First-principles data

crystal  system  theory  remark  (+1/+2) defect level above the top of the valence band [eV]  (+1/+2) defect level below the bottom of the conduction band [eV]
hexagonal BN  Zn interstitial defect  r2SCAN+rVV10 with HSE06 band edges  a lower state may be missing; an unsure finite-size correction; the host's gap may be too narrow  2.19  3.32